Cs2LiVI6 (P-3m1, No. 164), +3% axial strain along [0001] at fixed cross-section by DFT-HSE06 -> net magnetization 0.20 Bohr magnetons per atom
Mo4Rh8Co3Ni (Cm), -1% biaxial strain in the (010) plane by DFT-PBEsol -> net magnetization 0.13 Bohr magnetons per atom
Mn3O (P6322, No. 182) by DFT-r2SCAN (remark: not the ground state) -> net magnetization 2.95 Bohr magnetons per atom
Fe2PtPd3Ir2 (Pmmm, No. 47), cell parameters taken from Fe2PtPd3Ni2 by DFT-r2SCAN -> net magnetization 1.12 Bohr magnetons per atom
NbFeAs (P-62m, No. 189) by v2-sregTM (remark: not the ground state) -> net magnetization 0.53 Bohr magnetons per atom
NiZrO3 (R-3, No. 148) by PBEsol0 -> net magnetization 0.40 Bohr magnetons per atom
VNi8 (I4/mmm, No. 139) by DFT-PBEsol -> net magnetization 0.15 Bohr magnetons per atom
MoAg7 (I4/mmm) by DFT (LDA) (remark: not the ground state) -> net magnetization 0.00 Bohr magnetons per atom
Sn2MnSe3S3 (Cm), +1.5% biaxial strain in the (001) plane, other dimensions held by DFT-HSE06 -> net magnetization 0.33 Bohr magnetons per atom
CrCo4Ga3 (P4/mmm), at 4 GPa by DFT-r2SCAN -> net magnetization 0.48 Bohr magnetons per atom; vs measured: CoCr0.25Ga0.75 (alloy) at ambient pressure: saturation moment per atom 0.35 μB (0 K, quenched, bulk magnetic measurements)
Mo2Ru7Co3 (Pm, No. 6), applied [100]–[010] shear of +4.5% by DFT-r2SCAN -> net magnetization 0.27 Bohr magnetons per atom
Cs2MoBr5I (I4mm, No. 107), ε_biax = -2.25% in the (001) plane by AM05 -> net magnetization 0.22 Bohr magnetons per atom